DFT results

r2SCAN meta-GGA gives ordered Ba₀.₅Ca₀.₅Al₂ [P3̄m1] an ε″ (interband, 0.5 eV) of 88, an ε″ (interband, 0.75 eV) of 58, an ε″ (interband, 1 eV) of 44, an ε″ (interband, 1.25 eV) of 33, an ε″ (interband, 1.5 eV) of 23 and an ε″ (interband, 2 eV) of 17.